Calculated properties

When tetragonal intermetallic CsPt2In (I-42d) is calculated with a learned potential, on a structure that the potential relaxed and DFT didn't, the volume by a learned potential, on a structure that it relaxed and DFT didn't is 26.45 Å³ per atom, the formation energy by a learned potential, on a structure that it relaxed and DFT didn't is 0.395 eV per atom and the energy above rivals by a learned potential, on a structure that it relaxed and DFT didn't is 748 meV per atom.